DFT results

At the r²SCAN+rVV10 level, the band of the antisymmetric Ru-C stretch of CH bonded to two C and Ru (mixed with the skeletal bend at CH bonded to two C and Ru; one mode per cell) at the reacting site before the step O-Ru(C5H5)* + H2O → O-Ru(OH)* + CpH (earlier: RuCp2 binds at O-H and loses Cp as CpH) on Q³ α-cristobalite SiO2(101) surface (4.9 SiOH nm⁻²) (1.6 nm² supercell) (remark: not checked against measurements) shows an infrared intensity (per cell, field normal to the surface) of 2.0 km/mol.